Relaxed structures from a DFT study of Ta on W's site next to interstitial H in WS2 (P63/mmc); 2H polytype, at the measured lattice

They can include metastable forms, forms that only their symmetry keeps from distorting, and reference structures, such as a clean host or a free molecule. Many lattices were held, and may come from another functional. Learned potentials proposed many of the starting structures, and made any amorphous part.

A supercell with the defect (1 H, 48 S, 1 Ta and 23 W atoms), relaxed in r2SCAN:
73
Lattice="-9.459 5.4612 0 -9.459 -5.4612 0 3.153 0 12.323" pbc="T T T"
S -7.878 -4.557 1.517
S -12.608 -1.827 1.517
S -9.455 -1.827 1.517
S -6.303 -1.827 1.516
S -3.147 -1.826 1.517
S -14.184 0.905 1.517
S -11.031 0.904 1.517
S -7.879 0.903 1.517
S -4.725 0.904 1.515
S -1.571 0.903 1.518
S -9.455 3.635 1.517
S -6.301 3.635 1.516
W -9.454 -3.648 3.082
W -6.301 -3.647 3.081
W -14.183 -0.917 3.081
W -11.03 -0.917 3.081
W -7.878 -0.917 3.081
W -4.725 -0.917 3.08
W -1.571 -0.917 3.083
W -12.607 1.814 3.081
W -9.453 1.814 3.081
W -6.301 1.813 3.08
W -3.148 1.813 3.081
W -7.877 4.544 3.081
S -7.877 -4.558 4.645
S -12.607 -1.826 4.645
S -9.455 -1.826 4.646
S -6.302 -1.826 4.645
S -3.15 -1.826 4.645
S -14.184 0.905 4.645
S -11.031 0.905 4.645
S -7.877 0.905 4.645
S -4.726 0.904 4.644
S -1.572 0.905 4.647
S -9.453 3.635 4.646
S -6.301 3.634 4.645
S -9.409 -3.63 7.652
S -6.296 -3.634 7.675
S -14.197 -0.897 7.673
S -11.035 -0.868 7.662
S -7.874 -0.897 7.672
S -4.735 -0.908 7.677
S -1.577 -0.945 7.652
S -12.616 1.827 7.674
S -9.456 1.828 7.674
S -6.317 1.827 7.675
S -3.203 1.831 7.651
S -7.878 4.553 7.677
W -7.861 -4.553 9.242
H -11.036 -2.679 9.242
W -12.641 -1.796 9.242
W -9.431 -1.795 9.242
W -6.307 -1.813 9.242
W -3.164 -1.821 9.242
W -14.186 0.919 9.242
W -11.037 0.938 9.242
W -7.888 0.918 9.242
W -4.753 0.908 9.242
Ta -1.578 0.878 9.242
W -9.451 3.64 9.242
W -6.307 3.648 9.242
S -9.409 -3.629 10.833
S -6.296 -3.634 10.809
S -14.197 -0.896 10.811
S -11.035 -0.867 10.822
S -7.874 -0.896 10.813
S -4.735 -0.908 10.808
S -1.577 -0.945 10.833
S -12.616 1.828 10.811
S -9.456 1.828 10.811
S -6.317 1.827 10.809
S -3.203 1.832 10.833
S -7.878 4.553 10.808

A supercell with the defect (1 H, 48 S, 1 Ta and 23 W atoms), relaxed in HSE06:
73
Lattice="-9.459 5.4612 0 -9.459 -5.4612 0 3.153 0 12.323" pbc="T T T"
S -7.878 -4.557 1.529
S -12.607 -1.827 1.529
S -9.455 -1.827 1.529
S -6.302 -1.827 1.529
S -3.147 -1.826 1.529
S -14.184 0.905 1.529
S -11.031 0.904 1.529
S -7.878 0.903 1.529
S -4.724 0.904 1.527
S -1.571 0.903 1.53
S -9.454 3.635 1.529
S -6.301 3.635 1.528
W -9.454 -3.648 3.082
W -6.301 -3.647 3.081
W -14.183 -0.917 3.081
W -11.03 -0.917 3.081
W -7.877 -0.917 3.081
W -4.724 -0.917 3.08
W -1.571 -0.917 3.082
W -12.606 1.814 3.081
W -9.453 1.814 3.081
W -6.3 1.813 3.08
W -3.148 1.813 3.081
W -7.876 4.544 3.081
S -7.877 -4.558 4.633
S -12.607 -1.826 4.633
S -9.455 -1.826 4.634
S -6.301 -1.826 4.633
S -3.149 -1.826 4.633
S -14.184 0.905 4.633
S -11.031 0.905 4.633
S -7.877 0.905 4.633
S -4.725 0.904 4.632
S -1.572 0.904 4.635
S -9.453 3.635 4.633
S -6.301 3.634 4.633
S -9.409 -3.629 7.665
S -6.297 -3.634 7.687
S -14.199 -0.896 7.684
S -11.036 -0.868 7.676
S -7.873 -0.896 7.683
S -4.735 -0.909 7.689
S -1.578 -0.948 7.663
S -12.616 1.827 7.686
S -9.456 1.827 7.686
S -6.317 1.827 7.687
S -3.205 1.832 7.665
S -7.879 4.553 7.689
W -7.86 -4.554 9.242
H -11.036 -2.678 9.241
W -12.642 -1.794 9.242
W -9.43 -1.794 9.242
W -6.308 -1.813 9.242
W -3.165 -1.823 9.242
W -14.187 0.918 9.242
W -11.037 0.937 9.242
W -7.888 0.918 9.242
W -4.755 0.907 9.242
Ta -1.578 0.876 9.242
W -9.45 3.638 9.242
W -6.307 3.648 9.242
S -9.408 -3.628 10.82
S -6.297 -3.634 10.797
S -14.199 -0.896 10.8
S -11.036 -0.867 10.808
S -7.873 -0.896 10.801
S -4.735 -0.908 10.796
S -1.577 -0.948 10.822
S -12.616 1.828 10.799
S -9.456 1.828 10.799
S -6.317 1.827 10.797
S -3.205 1.833 10.82
S -7.879 4.553 10.795

A supercell with the defect (1 H, 48 S, 1 Ta and 23 W atoms), relaxed in PBEsol:
73
Lattice="-9.459 5.4612 0 -9.459 -5.4612 0 3.153 0 12.323" pbc="T T T"
S -7.877 -4.561 1.517
S -12.606 -1.83 1.516
S -9.453 -1.831 1.516
S -6.301 -1.83 1.516
S -3.146 -1.83 1.516
S -14.182 0.901 1.516
S -11.029 0.901 1.516
S -7.877 0.9 1.516
S -4.723 0.901 1.514
S -1.57 0.9 1.517
S -9.453 3.631 1.516
S -6.299 3.631 1.515
W -9.452 -3.651 3.082
W -6.299 -3.651 3.081
W -14.181 -0.92 3.081
W -11.029 -0.92 3.081
W -7.876 -0.921 3.081
W -4.723 -0.921 3.08
W -1.569 -0.92 3.082
W -12.605 1.811 3.081
W -9.452 1.81 3.081
W -6.299 1.81 3.08
W -3.146 1.81 3.081
W -7.875 4.541 3.081
S -7.876 -4.561 4.646
S -12.606 -1.829 4.646
S -9.453 -1.829 4.646
S -6.3 -1.829 4.646
S -3.148 -1.829 4.646
S -14.182 0.901 4.646
S -11.029 0.902 4.646
S -7.876 0.901 4.646
S -4.724 0.9 4.645
S -1.571 0.901 4.648
S -9.452 3.632 4.647
S -6.299 3.631 4.646
S -9.41 -3.626 7.652
S -6.297 -3.63 7.674
S -14.202 -0.893 7.671
S -11.037 -0.867 7.664
S -7.873 -0.893 7.67
S -4.734 -0.904 7.676
S -1.579 -0.946 7.65
S -12.617 1.83 7.672
S -9.458 1.83 7.672
S -6.319 1.831 7.674
S -3.206 1.835 7.652
S -7.882 4.557 7.676
W -7.862 -4.548 9.242
H -11.037 -2.679 9.241
W -12.646 -1.792 9.242
W -9.429 -1.792 9.242
W -6.307 -1.809 9.242
W -3.164 -1.82 9.242
W -14.187 0.923 9.242
W -11.038 0.94 9.242
W -7.89 0.922 9.242
W -4.756 0.914 9.242
Ta -1.579 0.88 9.242
W -9.454 3.641 9.242
W -6.31 3.651 9.242
S -9.41 -3.625 10.832
S -6.297 -3.629 10.811
S -14.202 -0.892 10.813
S -11.037 -0.867 10.82
S -7.873 -0.892 10.814
S -4.734 -0.904 10.808
S -1.579 -0.945 10.834
S -12.617 1.831 10.812
S -9.458 1.831 10.812
S -6.319 1.832 10.811
S -3.206 1.836 10.832
S -7.882 4.557 10.808

A supercell with the defect (1 H, 48 S, 1 Ta and 23 W atoms), relaxed in RPBE:
73
Lattice="-9.459 5.4612 0 -9.459 -5.4612 0 3.153 0 12.323" pbc="T T T"
S -7.877 -4.56 1.501
S -12.607 -1.829 1.5
S -9.454 -1.83 1.5
S -6.302 -1.829 1.5
S -3.146 -1.829 1.5
S -14.183 0.902 1.5
S -11.03 0.902 1.5
S -7.878 0.9 1.5
S -4.724 0.901 1.498
S -1.571 0.9 1.501
S -9.454 3.632 1.5
S -6.3 3.632 1.499
W -9.453 -3.651 3.082
W -6.3 -3.65 3.081
W -14.182 -0.92 3.081
W -11.029 -0.92 3.081
W -7.877 -0.92 3.081
W -4.723 -0.92 3.08
W -1.57 -0.92 3.082
W -12.606 1.811 3.081
W -9.452 1.811 3.081
W -6.299 1.81 3.08
W -3.147 1.81 3.081
W -7.876 4.541 3.081
S -7.876 -4.56 4.662
S -12.606 -1.829 4.662
S -9.454 -1.828 4.662
S -6.3 -1.829 4.662
S -3.149 -1.828 4.662
S -14.183 0.902 4.662
S -11.03 0.903 4.662
S -7.876 0.902 4.661
S -4.725 0.901 4.661
S -1.572 0.902 4.664
S -9.452 3.632 4.662
S -6.3 3.632 4.661
S -9.411 -3.627 7.636
S -11.036 -0.868 7.648
S -1.578 -0.945 7.634
S -3.203 1.835 7.636
S -6.297 -3.631 7.658
S -14.201 -0.893 7.656
S -7.872 -0.893 7.654
S -4.734 -0.905 7.66
S -12.616 1.829 7.657
S -9.457 1.829 7.657
S -6.317 1.83 7.658
S -7.881 4.556 7.66
W -7.863 -4.549 9.242
H -11.036 -2.679 9.241
W -12.646 -1.792 9.242
W -9.428 -1.792 9.242
W -6.307 -1.81 9.242
W -3.164 -1.82 9.242
W -14.187 0.922 9.242
W -11.038 0.939 9.242
W -7.888 0.922 9.242
W -4.754 0.913 9.242
Ta -1.579 0.877 9.242
W -9.453 3.641 9.242
W -6.31 3.651 9.242
S -9.411 -3.626 10.848
S -6.297 -3.63 10.827
S -14.201 -0.893 10.829
S -11.036 -0.868 10.837
S -7.872 -0.893 10.83
S -4.734 -0.905 10.825
S -12.616 1.83 10.828
S -9.457 1.83 10.828
S -6.317 1.831 10.827
S -3.203 1.835 10.849
S -7.881 4.557 10.824
S -1.578 -0.945 10.851
